First-principles data

At the r2SCAN level, neutral v_Y (7-fold site) in Y4Ir4Ga intermetallic (C2/m) (27-atom cell, μ_i = μ_i(pure element)) shows a formation energy of 3.88 eV.